DFT results

With OFR2, we obtain for orthorhombic ordered MgTe₀.₇₅Se₀.₂₅ in Pmm2 a volume of 30.9 Å³ per atom.

Calculations on tetragonal MgNScZr₂ in P4/mmm (ε_biax = +2.4% in the (001) plane) with rSCAN yield a volume of 18.9 Å³ per atom.

Calculations on TiNb2Ga in P42/mmc with DFT (PBEsol) yield a volume of 16.5 Å³ per atom.

Calculations on monoclinic HfPtS₈Sn₂ in C2/m with BEEF-vdW yield a volume of 23.5 Å³ per atom.